near-interfacial V_O defect with one S atom added, a-HfO2 on a-In2O3, within non-crystalline In2O3, 2.4 Å from interface no. 1 by HISS (remark: one site in one model; the glass itself may hold the carrier; includes a wider rearrangement of the stack; its depth differs with its charge; the same calculation in HSE06 missed its lab check) => Fermi level above the amorphous In2O3 VBM at which charge states +4 and 0 have equal formation energy 2.63 eV